- Nb4CoSi(100) (space group P4/mcc), non-spin-polarized: PBEsol work function Φ 4.33 eV
- Co4Pt3(001) (space group I4/mmm): r²SCAN work function Φ 5.27 eV
- Ti3MoGa2(010) (space group Cmmm): r²SCAN work function Φ 4.34 eV
- Hf2CoAs(20-1) (space group P21/m): r²SCAN work function Φ 3.82 eV
- ErNiGeSi2(101) (space group Cmmm), non-spin-polarized: r²SCAN work function Φ 4.05 eV
- SmGa2(11-22) (space group P6/mmm): r²SCAN work function Φ 3.90 eV
- ThAlSi2(10-12) (space group P-3m1): r²SCAN work function Φ 3.58 eV
- Zr2Si (dizirconium silicide) (space group I4/mcm), (111)-oriented surface: r²SCAN work function Φ 3.66 eV
- Zr5ZnPb3(0001) (space group P63/mcm): r²SCAN work function Φ 3.47 eV
- Cu2ZrSn(11-21) (space group P63/mmc): r²SCAN work function Φ 4.28 eV
- Sc4Rh7Ge6(211) (space group Im-3m): r²SCAN work function Φ 4.17 eV
- ordered Zr0.25Ti0.75(21-31) (space group P63/mmc): r²SCAN work function Φ 3.58 eV